Calculated properties

Task: estimate the r²SCAN+U result for Fe3Cm(BO3)4 in R32, #155.
Answer: Fe-projected spin moment magnitude from a calculation with spin-orbit coupling 4.03 μ_B and size of the spin moment μ_S per curium atom with spin-orbit interaction included 6.29 μ_B

Task: estimate the r²SCAN+rVV10 result for OsTl2Br4F2 in C2/m, #12.
Answer: Os-projected spin moment magnitude from a calculation with spin-orbit coupling 0.89 μ_B

Q: What does r²SCAN give for AuCuV2 in P4mm, #99?
A: The V-projected spin moment magnitude from a calculation with spin-orbit coupling is 1.43 μ_B.

Q: What does r²SCAN give for FeRh3Ir4 in C2/m?
A: The Fe-projected spin moment magnitude from a calculation with spin-orbit coupling is 3.27 μ_B.

Q: What does r²SCAN give for Yb2NCl3 in P-1, #2?
A: The Yb-projected spin moment magnitude from a calculation with spin-orbit coupling is 0.25 μ_B, the N-projected spin moment magnitude from a calculation with spin-orbit coupling is 0.14 μ_B and the net spin moment with SOC is 0.81 μB per formula unit.

Task: estimate the r²SCAN result for NpAcN2F in P4/nmm, #129.
Answer: Np-projected spin moment magnitude from a calculation with spin-orbit coupling 2.26 μ_B and net spin moment with SOC 2.76 μB per formula unit

Task: estimate the r²SCAN result for IrNi3 in Pmm2, #25.
Answer: Ir-projected spin moment magnitude from a calculation with spin-orbit coupling 0.60 μ_B and net spin moment with SOC 2.73 μB per formula unit

Task: estimate the r²SCAN result for MgAuSe2O6 in C2/m, #12.
Answer: Au-projected spin moment magnitude from a calculation with spin-orbit coupling 0.44 μ_B

Q: What does r²SCAN+U give for CsBaNpO4 in I4mm?
A: The Np-projected spin moment magnitude from a calculation with spin-orbit coupling is 1.65 μ_B and the net spin moment with SOC is 1.92 μB per formula unit.

Task: estimate the r²SCAN result for V4TaHf in F-43m, #216.
Answer: V-projected spin moment magnitude from a calculation with spin-orbit coupling 0.26 μ_B and net spin moment with SOC 1.55 μB per formula unit

Task: estimate the r²SCAN+rVV10 result for UIn2PbCl8 in P2/m, #10.
Answer: U-projected spin moment magnitude from a calculation with spin-orbit coupling 1.77 μ_B and net spin moment with SOC 1.90 μB per formula unit

Task: estimate the r²SCAN+U result for PuNaK2Br6 in P21/c, #14.
Answer: Pu-projected spin moment magnitude from a calculation with spin-orbit coupling 4.64 μ_B and net spin moment with SOC 4.85 μB per formula unit

Task: estimate the r²SCAN+U result for WV2CsO8 in P-3m1, #164.
Answer: V-projected spin moment magnitude from a calculation with spin-orbit coupling 0.18 μ_B, W-projected spin moment magnitude from a calculation with spin-orbit coupling 0.33 μ_B and net spin moment with SOC 0.99 μB per formula unit

Q: What does r²SCAN give for PuCs2O4 in I4/mmm, #139?
A: The Pu-projected spin moment magnitude from a calculation with spin-orbit coupling is 1.71 μ_B.

Task: estimate the r²SCAN+rVV10 result for NpCoRbS3 in P21/m, #11.
Answer: Co-projected spin moment magnitude from a calculation with spin-orbit coupling 1.88 μ_B and Np-projected spin moment magnitude from a calculation with spin-orbit coupling 2.96 μ_B

Task: estimate the r²SCAN result for Pt2Cm5O12 in C2/m.
Answer: size of the spin moment μ_S per curium atom with spin-orbit interaction included 6.11 μ_B

Task: estimate the r²SCAN+rVV10 result for EuSnBr4 in R-3m.
Answer: Eu-projected spin moment magnitude from a calculation with spin-orbit coupling 6.84 μ_B and net spin moment with SOC 6.94 μB per formula unit

Task: estimate the r²SCAN+U result for Zn3Cu3Te2O12 in I213, #199.
Answer: Cu-projected spin moment magnitude from a calculation with spin-orbit coupling 0.72 μ_B

Task: estimate the r²SCAN result for orthorhombic CoTe2 in Pnnm.
Answer: Co-projected spin moment magnitude from a calculation with spin-orbit coupling 1.17 μ_B and net spin moment with SOC 1.00 μB per formula unit

Q: What does r²SCAN+rVV10 give for Cs2TaBr2Cl4 in I4/mmm?
A: The Ta-projected spin moment magnitude from a calculation with spin-orbit coupling is 0.54 μ_B and the net spin moment with SOC is 0.98 μB per formula unit.

Q: What does r²SCAN give for PtCo in C2/m, #12?
A: The Co-projected spin moment magnitude from a calculation with spin-orbit coupling is 2.15 μ_B, the Pt-projected spin moment magnitude from a calculation with spin-orbit coupling is 0.41 μ_B and the net spin moment with SOC is 2.42 μB per formula unit.

Q: What does r²SCAN+rVV10 give for Pu2Tl3RbSe6 in C2/m, #12?
A: The Pu-projected spin moment magnitude from a calculation with spin-orbit coupling is 4.31 μ_B and the net spin moment with SOC is 0.17 μB per formula unit.

Q: What does r²SCAN give for WMn2Pt9 in P4/mmm?
A: The Mn-projected spin moment magnitude from a calculation with spin-orbit coupling is 4.15 μ_B.

Q: What does r²SCAN+U give for Mo2FePbO8 in C2/m, #12?
A: The Fe-projected spin moment magnitude from a calculation with spin-orbit coupling is 3.48 μ_B and the net spin moment with SOC is 4.00 μB per formula unit.